Computed values

InGa2Al4P7 (Imm2), neutral P vacancy (site 6 of 7), 28-atom cell, from the pure elements
functional: HSE06
remark: doubtful: it includes the strain energy of another functional's geometry
ΔE<sub>f</sub>: 3.53 eV

Fe<sub>4</sub>PdNi<sub>7</sub> (P-1), neutral palladium-on-iron antisite defect (next to 3 Fe, 8 Ni and 1 Pd), 24-atom cell, μ<sub>i</sub> = μ<sub>i</sub>(pure element)
functional: HSE06
remark: doubtful: it includes the strain energy of another functional's geometry
ΔE<sub>f</sub>: -0.19 eV

TiMo3Se5Te3 (P1), neutral Se interstitial, 24-atom cell, from the pure elements
functional: SevenNet-0 (machine-learned potential)
remark: doubtful: it includes the strain energy of another functional's geometry
ΔE<sub>f</sub>: 2.04 eV

Y<sub>2</sub>InSn<sub>2</sub> (P4/mbm), neutral indium monovacancy, 30-atom cell, μ<sub>i</sub> = μ<sub>i</sub>(pure element)
functional: PBEsol
remark: doubtful
ΔE<sub>f</sub>: 0.50 eV

In5AlAs4Sb2 (P1), neutral As vacancy (site 1 of 4), 24-atom cell, from the pure elements
functional: PBEsol
ΔE<sub>f</sub>: 1.99 eV

Si<sub>8</sub>C<sub>7</sub>Ge (F-43m), neutral silicon-on-carbon antisite defect (site 1 of 2), 64-atom cell, μ<sub>i</sub> = μ<sub>i</sub>(pure element)
functional: r2SCAN+rVV10
ΔE<sub>f</sub>: 2.49 eV

MgLuAlO<sub>4</sub> (R3m), neutral magnesium-on-aluminum antisite defect, 28-atom cell, μ<sub>i</sub> = μ<sub>i</sub>(pure element)
functional: PBEsol
ΔE<sub>f</sub>: 2.84 eV

MoPd2Ge3 (Pmc21), neutral Pd-on-Ge antisite (next to 2 Ge, 1 Mo and 5 Pd), 24-atom cell, from the pure elements
functional: PBEsol
ΔE<sub>f</sub>: 1.70 eV

BaIn<sub>2</sub>O<sub>4</sub> (Fd-3m), neutral barium monovacancy, 28-atom cell, μ<sub>i</sub> = μ<sub>i</sub>(pure element)
functional: HSE06
remark: doubtful: it includes the strain energy of another functional's geometry
ΔE<sub>f</sub>: 8.62 eV

LiAgBi<sub>2</sub>Se<sub>4</sub> (P2/m), neutral bismuth monovacancy (site 2 of 2), 32-atom cell, μ<sub>i</sub> = μ<sub>i</sub>(pure element)
functional: HSE06
remark: doubtful: it includes the strain energy of another functional's geometry
ΔE<sub>f</sub>: 3.15 eV

RaSr3S4 (Cmmm), neutral Sr interstitial, 32-atom cell, from the pure elements
functional: r2SCAN+D4
ΔE<sub>f</sub>: 4.13 eV

La<sub>4</sub>InCl<sub>5</sub> (P-1), neutral lanthanum monovacancy (next to 4 Cl and 2 In), 30-atom cell, μ<sub>i</sub> = μ<sub>i</sub>(pure element)
functional: HSE06
remark: doubtful: it includes the strain energy of another functional's geometry
ΔE<sub>f</sub>: 1.02 eV

HfZrTa<sub>2</sub>Te<sub>8</sub> (P-3m1), neutral tellurium self-interstitial, 36-atom cell, μ<sub>i</sub> = μ<sub>i</sub>(pure element)
functional: rVV10
remark: doubtful: the cells may differ in a second way, such as a distortion that only some of them made, so their differences needn't come from the stated change
ΔE<sub>f</sub>: 1.69 eV

HfSnSSe<sub>3</sub> (P3m1), neutral sulfur-on-selenium antisite defect (site 1 of 6), 36-atom cell, μ<sub>i</sub> = μ<sub>i</sub>(pure element)
functional: PET-OMat-S+D3(BJ) (machine-learned potential)
ΔE<sub>f</sub>: -0.28 eV

MgPb<sub>3</sub>S<sub>4</sub> (R-3m), neutral lead monovacancy (site 2 of 2), 32-atom cell, μ<sub>i</sub> = μ<sub>i</sub>(pure element)
functional: PET-OMat-S (machine-learned potential)
ΔE<sub>f</sub>: 1.98 eV

HCrO<sub>2</sub> (Cc), neutral oxygen monovacancy (site 1 of 2), 32-atom cell, μ<sub>i</sub> = μ<sub>i</sub>(pure element)
functional: MS-PBEl
remark: doubtful: it includes the strain energy of another functional's geometry
ΔE<sub>f</sub>: 3.87 eV

LaZn<sub>5</sub>Ga<sub>7</sub> (C2), neutral interstitial oxygen atom, 26-atom cell, μ<sub>i</sub> = μ<sub>i</sub>(pure element)
functional: vdW-DF2
remark: doubtful: it includes the strain energy of another functional's geometry
ΔE<sub>f</sub>: -2.04 eV

CrI<sub>3</sub> (P-31m), neutral interstitial hydrogen atom, supercell of 24 atoms, under chromium-rich conditions
functional: MACE-MPA-0 (machine-learned potential)
remark: doubtful: it includes the strain energy of another functional's geometry
ΔE<sub>f</sub>: 0.99 eV

WCl4 (C2/m), neutral W vacancy, 40-atom cell, Cl-rich
functional: r2SCAN
remark: doubtful: it includes the strain energy of another functional's geometry
ΔE<sub>f</sub>: -0.81 eV

Hf<sub>4</sub>Nb<sub>2</sub>Al<sub>3</sub>C<sub>3</sub> (C2/c), neutral aluminum self-interstitial, 24-atom cell, μ<sub>i</sub> = μ<sub>i</sub>(pure element)
functional: PET-OMat-S (machine-learned potential)
ΔE<sub>f</sub>: 0.93 eV

Nb5WCN5 (Cm), neutral N vacancy (site 4 of 5), 36-atom cell, from the pure elements
functional: PET-MAD-S 1.6 (machine-learned potential)
ΔE<sub>f</sub>: 1.49 eV

Ca3Ag8Ga (Cm), neutral Ca vacancy (next to 12 Ag, 3 Ca and 1 Ga), 36-atom cell, from the pure elements
functional: PET-OMAD-S (machine-learned potential)
ΔE<sub>f</sub>: 1.79 eV

SrAuBiSe<sub>3</sub> (P2<sub>1</sub>/m), neutral selenium monovacancy (next to 2 Au), 24-atom cell, μ<sub>i</sub> = μ<sub>i</sub>(pure element)
functional: PBEsol
ΔE<sub>f</sub>: 1.38 eV

Sc<sub>5</sub>Pd<sub>4</sub>Ge<sub>6</sub> (C2/m), neutral interstitial neon atom, 30-atom cell, μ<sub>i</sub> = μ<sub>i</sub>(pure element)
functional: BEEF-vdW
remark: doubtful: it includes the strain energy of another functional's geometry
ΔE<sub>f</sub>: 3.14 eV